DFT results

MoN (P3m1), Co substituting for Mo, 1 in 18
functional: MACE-MPA-0 (machine-learned potential)
energy of substitution: 1.04 eV

α2-trititanium aluminide, Fe-for-Ti substitution, substituted fraction x = 1/18
functional: DFT (r2SCAN)
energy of substitution: 0.64 eV